Relaxed structures from a DFT study of interstitial Au in Al7BN8 (Cm)

They can include metastable forms and reference structures, such as a clean host or a free molecule. Learned potentials proposed many of the starting structures, and made any amorphous part.

A periodic cell (Al105AuB15N120, charge +1), relaxed in r2SCAN:
241
Lattice="9.7746 -9.1373 5.2844 -9.7746 -9.1373 -5.2844 4.8652 -9.1373 -10.5552" pbc="T T T"
Al 0.037 -22.859 -13.118
Al 0.037 -19.782 -13.118
N -1.88 -19.67 -13.08
N -1.844 -16.863 -13.068
Al 0.064 -16.76 -13.138
Al -4.824 -16.705 -13.127
Al 0.077 -13.693 -13.136
N 0.792 -21.32 -12.285
N 0.639 -18.27 -12.264
N -4.222 -15.206 -12.262
Al -2.385 -15.213 -12.254
N 0.812 -15.233 -12.297
B -2.421 -18.22 -12.247
N 2.992 -15.311 -10.813
N 2.965 -21.32 -10.67
N -1.9 -18.262 -10.659
N -1.892 -12.183 -10.666
N 3.171 -12.182 -10.558
N 3.127 -24.349 -10.533
Al 0.106 -21.32 -10.526
Al 4.866 -21.32 -10.526
Al -0.004 -18.271 -10.541
N 3.127 -18.291 -10.533
Al -4.89 -15.215 -10.549
N -1.758 -15.223 -10.523
Al 0.107 -15.242 -10.539
Al 0.001 -12.183 -10.55
Al 2.485 -13.827 -9.841
Al 2.485 -10.538 -9.84
N 5.585 -13.735 -9.707
N 5.584 -10.631 -9.707
N 5.48 -25.92 -9.619
Al 2.482 -22.866 -9.635
N 5.494 -22.819 -9.619
N 0.602 -19.774 -9.632
Al 2.483 -19.775 -9.635
N 5.494 -19.822 -9.619
N 0.623 -16.768 -9.626
Al 2.504 -16.802 -9.645
N -4.28 -16.719 -9.63
Al -2.399 -16.712 -9.634
N 5.481 -16.721 -9.618
N -4.264 -13.724 -9.629
Al -2.393 -13.729 -9.64
N 0.623 -13.687 -9.62
N 0.623 -10.679 -9.62
N 3.271 -14.212 -8.158
N 3.271 -10.154 -8.158
Au 3.045 -12.183 -8.017
Al 0.06 -19.814 -7.855
Al 9.851 -19.81 -7.851
Al 0.069 -16.754 -7.852
Al 9.839 -16.743 -7.854
Al 5.131 -13.836 -7.927
Al -4.809 -13.692 -7.858
Al -4.808 -10.673 -7.858
Al 5.132 -10.53 -7.927
N 3.037 -22.938 -7.794
Al 4.953 -22.84 -7.842
N 7.935 -22.711 -7.785
N 7.935 -19.93 -7.785
Al 4.953 -19.801 -7.842
N 3.037 -19.703 -7.794
N 3.033 -17.009 -7.781
Al 4.95 -16.799 -7.842
N -1.846 -16.618 -7.793
N 7.93 -16.641 -7.783
N -1.837 -13.82 -7.792
Al 0.053 -13.757 -7.842
N 7.894 -13.833 -7.796
N -6.718 -10.783 -7.808
Al 0.052 -10.609 -7.842
N -1.837 -10.546 -7.791
N 3.033 -7.357 -7.781
N 0.651 -21.321 -6.993
Al 2.491 -21.321 -6.969
N 5.721 -21.321 -6.999
B 7.349 -21.32 -6.989
N 10.447 -21.32 -6.976
N 0.815 -18.288 -7.016
B 2.468 -18.315 -7.019
N 5.552 -18.297 -6.977
Al 7.389 -18.29 -6.969
N 10.586 -18.27 -7.012
Al 2.507 -15.394 -6.988
N 5.761 -15.297 -6.976
B 7.353 -15.284 -6.962
N -4.055 -15.223 -7.013
B -2.435 -15.23 -6.988
N 0.671 -15.235 -6.973
N 10.413 -15.233 -6.979
B -7.29 -12.183 -7.026
N -4.214 -12.183 -6.999
Al -2.387 -12.183 -6.969
N 5.496 -12.183 -7.018
Al 7.371 -12.183 -6.98
N -4.055 -9.142 -7.013
B -2.435 -9.135 -6.988
N 0.671 -9.13 -6.973
N 5.761 -9.069 -6.976
Al 2.507 -8.971 -6.987
N 0.662 -12.183 -6.771
B 2.035 -12.183 -6.319
N 12.766 -18.192 -5.528
N 2.989 -18.288 -5.386
N -1.914 -15.22 -5.399
N 7.874 -15.241 -5.375
N -6.741 -12.183 -5.433
N -1.914 -9.145 -5.399
N 2.989 -6.077 -5.387
Al 0.136 -18.281 -5.26
Al 4.885 -18.288 -5.264
Al 9.881 -18.262 -5.254
Al -0.02 -15.241 -5.261
N 3.121 -15.22 -5.251
Al 9.77 -15.233 -5.257
Al -4.862 -12.183 -5.284
Al 4.873 -12.183 -5.27
N 7.996 -12.183 -5.253
N -6.617 -9.116 -5.272
Al -4.753 -9.123 -5.261
Al -0.02 -9.125 -5.261
N 3.121 -9.145 -5.25
Al 0.136 -6.085 -5.261
N 3.144 -21.32 -5.25
Al 5.017 -21.32 -5.249
N 8.017 -18.281 -5.238
Al 5.01 -15.239 -5.245
N -1.861 -12.183 -5.201
N 2.867 -12.183 -5.151
Al 5.01 -9.126 -5.245
Al -0.055 -12.183 -5.036
N 0.624 -19.825 -4.367
Al 2.502 -19.834 -4.363
Al 7.381 -19.775 -4.355
Al -2.39 -16.784 -4.383
N 0.624 -16.729 -4.36
Al 2.504 -16.745 -4.356
Al 12.278 -16.7 -4.36
N 5.471 -13.678 -4.357
Al 7.37 -13.678 -4.361
N 5.471 -10.688 -4.357
Al 7.37 -10.688 -4.361
Al -7.2 -10.633 -4.409
Al -7.27 -7.651 -4.356
N -4.264 -7.585 -4.36
Al -2.39 -7.581 -4.383
N 0.624 -7.637 -4.36
Al 2.504 -7.62 -4.356
N 0.623 -4.54 -4.367
Al 2.501 -4.531 -4.363
N 5.51 -19.779 -4.345
N 5.494 -16.783 -4.345
Al 7.376 -16.791 -4.349
N 10.397 -16.736 -4.342
N 0.565 -13.753 -4.293
N -4.305 -13.693 -4.346
Al -2.44 -13.698 -4.331
N 10.376 -13.73 -4.347
N -4.305 -10.673 -4.346
Al -2.44 -10.668 -4.331
N 0.565 -10.612 -4.293
Al 2.438 -13.832 -4.23
Al 2.438 -10.533 -4.231
N -1.841 -16.848 -2.561
Al 0.078 -16.759 -2.584
Al 4.962 -16.744 -2.567
Al 9.844 -16.75 -2.568
Al 4.962 -13.72 -2.561
Al 9.834 -13.689 -2.571
Al 4.962 -10.645 -2.56
Al 0.078 -7.606 -2.584
Al 4.962 -7.62 -2.567
N -1.841 -7.517 -2.561
Al 0.09 -4.581 -2.595
N 7.929 -16.884 -2.508
N 3.049 -16.623 -2.513
N 3.04 -13.848 -2.458
Al 0.042 -13.71 -2.511
N -1.864 -13.578 -2.503
N 7.913 -13.58 -2.521
N -1.865 -10.788 -2.503
N 7.913 -10.786 -2.521
Al 0.042 -10.656 -2.51
N 3.04 -10.517 -2.458
N 3.049 -7.742 -2.513
N -1.826 -4.697 -2.549
N 3.056 -4.444 -2.524
B -2.404 -6.144 -1.759
N 0.854 -3.046 -1.769
N 0.676 -18.269 -1.738
Al 2.511 -18.274 -1.707
Al -2.389 -15.229 -1.698
N 0.826 -15.239 -1.711
B 2.461 -15.238 -1.676
N 5.549 -15.233 -1.706
Al 7.39 -15.229 -1.698
N 10.589 -15.215 -1.732
B 12.242 -15.188 -1.735
B -2.442 -12.183 -1.7
N 0.656 -12.183 -1.693
Al 2.498 -12.182 -1.665
N 5.702 -12.183 -1.73
B 7.338 -12.182 -1.717
Al -2.388 -9.136 -1.698
N 0.826 -9.127 -1.711
B 2.461 -9.127 -1.676
N 5.549 -9.132 -1.706
Al 7.39 -9.137 -1.699
N 0.676 -6.096 -1.738
Al 2.512 -6.091 -1.707
Al -2.351 -3.045 -1.749
N 2.985 -15.235 -0.098
N 7.87 -12.182 -0.129
N 2.985 -9.13 -0.098
Al 0.03 -18.268 -0.021
Al 0.136 -15.229 0.042
Al 4.887 -15.227 0.013
N 8.034 -15.231 0.021
N 3.147 -12.183 0.048
Al 5.023 -12.183 0.034
Al 9.771 -12.182 0.005
Al 0.136 -9.137 0.042
Al 4.887 -9.138 0.012
N 8.034 -9.133 0.021
Al 0.03 -6.098 -0.021
N 3.158 -6.112 0.012
Al 5.022 -6.105 0.024
Al 0.215 -3.046 -0.013
Al 2.51 -13.675 0.932
N 5.512 -13.731 0.924
Al 7.394 -13.737 0.903
Al 2.51 -10.691 0.933
N 5.513 -10.634 0.924
Al 7.394 -10.627 0.902
Al 2.505 -7.578 0.929
N 5.51 -7.643 0.924
Al 2.575 -4.596 0.876
Al 9.865 -10.647 2.689
N 7.949 -10.531 2.735
B 7.37 -9.084 3.525

A periodic cell (Al105AuB15N120, charge -1), relaxed in r2SCAN with forces of up to 0.16 eV/Å left:
241
Lattice="9.7746 -9.1373 5.2844 -9.7746 -9.1373 -5.2844 4.8652 -9.1373 -10.5552" pbc="T T T"
N -1.88 -19.712 -13.204
N -1.866 -16.835 -13.186
Al -4.831 -16.734 -13.179
Al 0.03 -22.827 -13.111
Al 0.043 -19.765 -13.137
Al 0.049 -16.767 -13.141
Al 0.054 -13.698 -13.141
B -2.46 -18.339 -12.426
N 0.808 -21.304 -12.291
N 0.629 -18.268 -12.253
N -4.234 -15.231 -12.291
Al -2.39 -15.23 -12.301
N 0.82 -15.217 -12.309
N -1.958 -18.358 -11.023
N 2.988 -21.315 -10.67
N 3.018 -15.191 -10.706
N -1.917 -12.196 -10.685
N 3.114 -24.36 -10.552
N 3.178 -18.291 -10.55
N -1.745 -15.266 -10.555
Al -4.881 -15.235 -10.567
Al 0.145 -15.237 -10.552
Al -0.021 -12.186 -10.568
Al 0.119 -21.319 -10.538
Al -0.087 -18.284 -10.486
N 3.106 -12.175 -10.547
Al -2.375 -16.932 -9.926
N 5.472 -25.903 -9.678
Al 2.481 -22.868 -9.653
N 0.649 -19.806 -9.661
N 0.759 -16.758 -9.747
Al 2.594 -16.764 -9.714
N -4.25 -16.749 -9.677
Al 2.484 -13.67 -9.655
Al 2.471 -10.685 -9.662
N 5.46 -10.627 -9.681
N 5.486 -22.819 -9.646
Al 2.5 -19.761 -9.645
N 5.517 -19.823 -9.642
N 5.488 -16.72 -9.646
Al -2.398 -13.755 -9.629
N -4.282 -13.732 -9.632
N 0.593 -13.678 -9.638
N 5.479 -13.707 -9.641
N 0.589 -10.683 -9.648
N -1.324 -18.156 -8.669
Al 0.393 -16.921 -7.975
Al 4.947 -22.856 -7.867
Al -0.039 -19.779 -7.923
Al 4.979 -19.789 -7.866
Al 9.834 -19.806 -7.867
Al 4.95 -16.755 -7.865
Al 0.061 -13.698 -7.854
Al 4.946 -13.682 -7.862
Al -4.876 -13.596 -7.868
Al 4.926 -10.678 -7.9
Al -4.839 -10.628 -7.877
Al 0.071 -10.634 -7.863
N 3.033 -22.972 -7.81
N 7.913 -22.709 -7.807
N 7.922 -19.916 -7.803
N 3.08 -19.688 -7.797
N 3.036 -16.853 -7.829
N 7.921 -16.623 -7.808
N 7.896 -13.821 -7.789
N -1.868 -13.585 -7.761
N 3.029 -13.566 -7.811
N -6.752 -10.769 -7.831
N 3.015 -10.783 -7.82
N -1.846 -10.454 -7.804
N 3.028 -7.482 -7.82
Au -1.912 -16.333 -7.65
N 5.647 -9.146 -7.096
N 0.642 -21.314 -7.025
Al 2.477 -21.321 -7.001
N 5.711 -21.326 -7.021
B 7.334 -21.331 -7
N 10.418 -21.317 -7
N 0.935 -18.371 -6.984
B 2.49 -18.369 -6.963
N 5.545 -18.267 -7.003
Al 7.385 -18.267 -6.991
N 10.577 -18.269 -7.027
N 0.646 -15.261 -7.031
Al 2.502 -15.214 -7.003
N 5.696 -15.22 -7.026
B 7.329 -15.209 -6.998
N 10.414 -15.22 -7.006
B -7.339 -12.18 -7.028
N 0.82 -12.172 -7.012
B 2.448 -12.164 -7.004
N 5.528 -12.168 -7.008
Al 7.371 -12.154 -6.979
N -4.252 -12.11 -6.988
N -4.072 -9.113 -7.033
B -2.418 -9.104 -7.033
N 0.664 -9.129 -6.998
Al 2.504 -9.128 -6.994
N -4.192 -15.052 -6.938
Al -2.416 -12.018 -6.947
B -2.589 -14.749 -6.76
N 3.012 -18.286 -5.389
N 12.726 -18.265 -5.411
N 7.855 -15.221 -5.412
N -6.808 -12.178 -5.443
N 2.994 -12.168 -5.41
N -1.894 -9.111 -5.401
N 2.993 -6.092 -5.407
N 3.137 -21.323 -5.275
Al 5.015 -21.321 -5.267
Al 0.131 -18.285 -5.286
Al 4.898 -18.272 -5.281
N 8.012 -18.271 -5.263
Al 9.887 -18.27 -5.267
Al -0.026 -15.197 -5.296
N 3.13 -15.22 -5.276
Al 5.011 -15.22 -5.269
Al 9.754 -15.225 -5.286
Al 0.114 -12.157 -5.258
Al 4.904 -12.164 -5.279
N 8.017 -12.159 -5.252
Al -4.912 -12.14 -5.276
Al 5.016 -9.16 -5.299
N -6.644 -9.127 -5.31
Al -4.763 -9.119 -5.275
Al 0.004 -9.123 -5.279
N 3.139 -9.135 -5.269
N -1.749 -6.109 -5.253
Al 0.128 -6.097 -5.266
N -1.941 -15.058 -5.236
N -1.764 -12.114 -5.228
N 0.606 -19.83 -4.376
Al 2.488 -19.838 -4.383
N 5.505 -19.774 -4.363
Al 7.383 -19.765 -4.368
Al -2.399 -16.761 -4.411
N 5.499 -16.767 -4.368
Al 7.379 -16.774 -4.372
N 0.589 -16.716 -4.397
Al 2.482 -16.716 -4.4
N 10.369 -16.725 -4.365
Al 12.251 -16.709 -4.376
N 0.617 -13.708 -4.378
Al 2.495 -13.723 -4.39
N 5.492 -13.677 -4.365
Al 7.379 -13.659 -4.362
N 10.376 -13.742 -4.363
N -4.271 -10.652 -4.362
N 5.534 -10.671 -4.364
Al -7.299 -10.627 -4.444
N 0.624 -10.62 -4.36
Al 2.502 -10.62 -4.374
Al -7.285 -7.628 -4.43
N -4.267 -7.585 -4.367
Al -2.391 -7.583 -4.357
N 0.636 -7.634 -4.358
Al 2.52 -7.642 -4.367
N 0.616 -4.548 -4.38
Al 2.487 -4.536 -4.393
N -4.311 -13.62 -4.325
Al -2.43 -13.55 -4.268
Al -2.394 -10.631 -4.342
Al 7.459 -10.601 -4.318
N -1.857 -16.87 -2.554
Al 0.059 -16.751 -2.613
Al 9.846 -16.76 -2.581
Al 4.938 -16.738 -2.596
N 3.021 -16.617 -2.56
Al 0.077 -13.671 -2.595
Al 4.934 -13.748 -2.59
Al 9.834 -13.704 -2.581
Al 0.084 -10.652 -2.581
Al 4.968 -10.684 -2.599
Al 0.086 -7.598 -2.584
Al 5.037 -7.596 -2.577
Al 0.082 -4.58 -2.603
N 7.927 -16.889 -2.526
N 3.022 -13.835 -2.546
N 7.916 -13.712 -2.518
N -1.84 -13.528 -2.476
N -1.832 -10.758 -2.512
N 3.055 -10.533 -2.533
N 3.097 -7.72 -2.526
N -1.831 -7.486 -2.518
N -1.836 -4.7 -2.522
N 3.006 -4.406 -2.544
N 7.86 -11.163 -2.436
N 0.807 -15.217 -1.767
B 2.445 -15.211 -1.752
Al 7.414 -9.502 -1.772
N 0.805 -3.038 -1.757
N 0.646 -18.261 -1.749
Al 2.486 -18.259 -1.743
Al 7.37 -15.287 -1.69
Al -2.384 -15.213 -1.724
N 5.53 -15.25 -1.718
N 10.601 -15.235 -1.736
B 12.225 -15.23 -1.727
N 5.654 -12.253 -1.728
B 7.324 -12.347 -1.726
B -2.416 -12.168 -1.695
N 0.675 -12.168 -1.725
Al 2.516 -12.179 -1.714
N 5.58 -9.167 -1.739
Al -2.4 -9.128 -1.69
N 0.86 -9.124 -1.749
B 2.486 -9.129 -1.731
B -2.408 -6.075 -1.731
N 0.689 -6.083 -1.736
Al 2.53 -6.076 -1.712
Al -2.382 -3.047 -1.72
N 2.974 -15.215 -0.165
N 7.855 -12.245 -0.054
N 3.004 -9.129 -0.131
Al -0.015 -18.262 -0.033
Al 0.124 -15.217 -0.006
Al 4.875 -15.234 -0.004
Al 0.015 -12.176 -0.007
N 3.141 -12.184 0.017
Al 5.017 -12.202 0.022
Al 9.753 -12.194 -0.023
N 8.022 -9.157 -0.024
Al 0.172 -9.142 0.006
Al 4.905 -9.134 -0.023
Al 0.038 -6.07 -0.018
N 3.1 -6.073 0.041
Al 0.114 -3.04 -0.004
Al 4.957 -6.034 0.082
Al 7.377 -13.768 0.935
Al 2.501 -13.673 0.898
N 5.492 -13.748 0.927
Al 2.525 -10.69 0.904
Al 7.389 -10.653 0.913
N 5.505 -10.636 0.907
Al 2.502 -7.581 0.91
N 5.496 -7.62 0.895
Al 2.487 -4.573 0.919
Al 9.84 -10.643 2.681
Al 4.97 -7.597 2.683
N 7.925 -10.527 2.753
B 7.34 -9.13 3.544

A periodic cell (Al105AuB15N120, atomic moments summing to 0.7 μB), relaxed in r2SCAN with forces of up to 0.11 eV/Å left:
241
Lattice="9.7746 -9.1373 5.2844 -9.7746 -9.1373 -5.2844 4.8652 -9.1373 -10.5552" pbc="T T T"
Al 0.041 -22.86 -13.117
Al 0.043 -19.781 -13.117
N -1.868 -19.672 -13.085
N -1.836 -16.864 -13.074
Al 0.069 -16.758 -13.143
Al -4.841 -16.731 -13.133
Al 0.073 -13.694 -13.143
N 0.795 -21.321 -12.285
N 0.643 -18.268 -12.265
N -4.224 -15.219 -12.273
Al -2.385 -15.22 -12.261
N 0.811 -15.23 -12.308
B -2.414 -18.223 -12.248
N 2.985 -15.295 -10.837
N 2.967 -21.321 -10.669
N -1.888 -18.265 -10.658
N -1.889 -12.183 -10.671
Al -4.889 -15.218 -10.558
Al 0.01 -12.182 -10.551
N 3.176 -12.181 -10.592
N 3.126 -24.361 -10.529
Al 0.109 -21.321 -10.528
Al 4.866 -21.322 -10.527
Al 0.005 -18.265 -10.541
N 3.127 -18.282 -10.531
N -1.751 -15.225 -10.532
Al 0.12 -15.235 -10.541
Al 2.506 -13.801 -9.829
Al 2.507 -10.556 -9.83
N 5.617 -13.728 -9.729
N 5.625 -10.643 -9.733
N 5.48 -25.925 -9.623
Al 2.485 -22.871 -9.634
N 5.491 -22.822 -9.623
N 0.606 -19.773 -9.636
Al 2.486 -19.771 -9.636
N 5.491 -19.82 -9.623
N 0.633 -16.763 -9.63
Al 2.516 -16.779 -9.643
N -4.277 -16.724 -9.637
Al -2.393 -16.713 -9.64
N 5.481 -16.716 -9.624
N -4.261 -13.726 -9.638
Al -2.387 -13.732 -9.643
N 0.63 -13.683 -9.62
N 0.632 -10.682 -9.622
N 3.381 -9.987 -8.282
N 3.349 -14.31 -8.24
Al 5.14 -13.834 -7.955
Au 3.061 -12.173 -7.958
Al 5.144 -10.522 -7.96
Al 0.058 -19.814 -7.861
Al 9.846 -19.81 -7.859
Al 0.079 -16.746 -7.857
Al 9.842 -16.745 -7.859
Al -4.803 -13.692 -7.864
Al -4.803 -10.673 -7.863
N 3.038 -22.927 -7.798
Al 4.953 -22.846 -7.844
N 7.932 -22.712 -7.791
N 7.931 -19.929 -7.792
Al 4.954 -19.797 -7.844
N 3.039 -19.707 -7.798
N 3.028 -17.026 -7.774
Al 4.941 -16.778 -7.848
N -1.84 -16.619 -7.8
N 7.936 -16.638 -7.791
N -1.84 -13.83 -7.794
N 7.904 -13.831 -7.801
Al 0.059 -13.74 -7.835
N -6.714 -10.781 -7.813
Al 0.064 -10.632 -7.837
N -1.837 -10.538 -7.793
N 3.022 -7.326 -7.767
N 0.65 -21.319 -6.998
Al 2.492 -21.318 -6.974
N 5.721 -21.321 -7.003
B 7.349 -21.321 -6.991
N 10.442 -21.321 -6.987
N 0.811 -18.29 -7.021
B 2.469 -18.314 -7.023
N 5.552 -18.287 -6.987
Al 7.391 -18.285 -6.975
N 10.582 -18.274 -7.027
Al 2.525 -15.381 -7.012
N 5.777 -15.288 -6.98
B 7.358 -15.278 -6.965
N -4.055 -15.227 -7.02
B -2.432 -15.228 -6.996
N 0.683 -15.23 -6.979
N 10.416 -15.236 -6.98
B -7.283 -12.183 -7.029
N -4.206 -12.183 -7.007
Al -2.374 -12.183 -6.966
N 5.498 -12.179 -7.026
Al 7.369 -12.181 -6.985
N -4.053 -9.139 -7.02
B -2.431 -9.137 -6.996
N 0.686 -9.14 -6.982
N 5.784 -9.075 -6.977
Al 2.529 -8.984 -7.018
N 0.569 -12.192 -6.744
B 1.983 -12.123 -6.326
N 12.756 -18.206 -5.567
N 2.99 -18.29 -5.388
N -1.913 -15.222 -5.405
N 7.884 -15.237 -5.375
N -6.715 -12.185 -5.447
N -1.911 -9.144 -5.404
N 2.989 -6.072 -5.385
N 3.143 -21.318 -5.252
Al 5.018 -21.32 -5.252
Al 0.136 -18.281 -5.267
Al 4.886 -18.284 -5.273
Al 9.895 -18.268 -5.258
Al -0.016 -15.24 -5.269
N 3.12 -15.214 -5.26
Al 5.009 -15.231 -5.256
Al 9.778 -15.239 -5.256
Al -4.842 -12.183 -5.288
Al 4.83 -12.179 -5.285
N 8.002 -12.183 -5.26
N 3.122 -9.15 -5.263
Al -9.76 -9.149 -5.292
N -6.607 -9.112 -5.279
Al -4.747 -9.12 -5.267
Al -0.015 -9.129 -5.272
Al 5.012 -9.132 -5.256
Al 0.136 -6.085 -5.267
N 8.024 -18.278 -5.246
N -1.887 -12.184 -5.183
N 2.825 -12.183 -5.107
Al -0.078 -12.19 -5.021
N 0.624 -19.825 -4.372
Al 2.503 -19.831 -4.365
N 5.514 -19.776 -4.352
Al 7.389 -19.771 -4.358
Al -2.387 -16.785 -4.391
N 5.497 -16.778 -4.353
Al 7.381 -16.789 -4.356
N 0.623 -16.731 -4.364
Al 2.504 -16.74 -4.367
Al 12.294 -16.731 -4.354
N 5.466 -13.67 -4.367
Al 7.364 -13.674 -4.371
N 10.38 -13.731 -4.351
N 5.468 -10.693 -4.366
Al 7.366 -10.69 -4.371
Al -7.176 -10.638 -4.422
Al -7.273 -7.656 -4.358
N -4.258 -7.582 -4.365
Al -2.385 -7.58 -4.39
N 0.624 -7.637 -4.367
Al 2.505 -7.624 -4.37
N 0.623 -4.54 -4.372
Al 2.502 -4.531 -4.364
N 10.408 -16.741 -4.346
N 0.547 -13.764 -4.282
N -4.305 -13.7 -4.344
Al -2.441 -13.705 -4.327
N -4.304 -10.667 -4.345
Al -2.44 -10.662 -4.328
N 0.55 -10.608 -4.287
Al 2.424 -13.823 -4.234
Al 2.43 -10.539 -4.234
N -1.839 -16.843 -2.575
Al 0.079 -16.763 -2.586
Al 9.856 -16.758 -2.572
Al 4.961 -16.743 -2.576
Al 4.956 -13.722 -2.573
Al 9.831 -13.688 -2.577
Al 4.957 -10.644 -2.572
Al 0.08 -7.605 -2.589
Al 4.961 -7.622 -2.576
N -1.837 -7.521 -2.571
N -1.827 -4.695 -2.568
Al 0.09 -4.581 -2.598
N 7.935 -16.884 -2.515
N 3.047 -16.624 -2.52
N 3.035 -13.859 -2.455
Al 0.039 -13.716 -2.505
N -1.867 -13.58 -2.495
N 7.91 -13.578 -2.531
N -1.865 -10.787 -2.497
N 7.911 -10.787 -2.531
Al 0.04 -10.652 -2.509
N 3.036 -10.509 -2.456
N 3.047 -7.743 -2.522
N 3.06 -4.446 -2.529
B -2.404 -6.135 -1.768
Al -2.354 -3.044 -1.764
N 0.861 -3.047 -1.778
N 0.673 -18.272 -1.735
Al 2.509 -18.274 -1.71
Al -2.386 -15.237 -1.696
N 0.825 -15.244 -1.708
B 2.461 -15.237 -1.679
N 5.549 -15.232 -1.714
Al 7.391 -15.23 -1.709
N 10.583 -15.211 -1.736
B 12.241 -15.184 -1.738
B -2.442 -12.184 -1.697
N 0.652 -12.184 -1.694
Al 2.494 -12.184 -1.675
N 5.696 -12.183 -1.738
B 7.334 -12.183 -1.727
Al -2.384 -9.131 -1.697
N 0.825 -9.124 -1.71
B 2.461 -9.13 -1.68
N 5.549 -9.133 -1.713
Al 7.391 -9.136 -1.71
N 0.675 -6.095 -1.739
Al 2.511 -6.092 -1.712
N 2.985 -15.238 -0.097
N 7.868 -12.183 -0.141
N 2.985 -9.129 -0.099
Al 0.135 -15.238 0.043
Al 4.886 -15.229 0.005
N 8.032 -15.23 0.012
N 3.14 -12.184 0.041
Al 5.017 -12.184 0.024
Al 9.77 -12.182 0
Al 0.136 -9.131 0.041
Al 4.885 -9.138 0.005
N 8.032 -9.136 0.01
Al 0.02 -6.084 -0.015
N 3.165 -6.117 0.005
Al 5.026 -6.109 0.018
Al 0.215 -3.046 -0.018
Al 2.507 -13.678 0.928
N 5.508 -13.731 0.915
Al 7.39 -13.737 0.892
Al 2.507 -10.69 0.927
N 5.508 -10.637 0.914
Al 7.39 -10.629 0.89
Al 2.502 -7.574 0.925
N 5.514 -7.647 0.918
Al 2.594 -4.592 0.864
Al 9.864 -10.648 2.687
N 7.947 -10.535 2.712
B 7.37 -9.091 3.512
